Calculated properties

compound; space group; theory; result
cubic CoScTe; F-43m; r2SCAN shifted to the HSE06 gap; "refractive index at long wavelengths 3.89; electronic permittivity 15.2; refractive index at 589 nm 5.00; onset of direct absorption at 1 per μm 1.71 eV; computed onset above band gap 0.42 eV; onset of direct absorption at 10 per μm 1.78 eV"
triclinic BaAg2SnTeSe3; P1; r2SCAN+rVV10; distance to the next valence band 1.57 eV